DFT results

1. HfNb2O8Zr (P-4m2, tetragonal), +1.5% (001) biaxial strain: SevenNet-0 (machine-learned potential) volume 12 Å³ per atom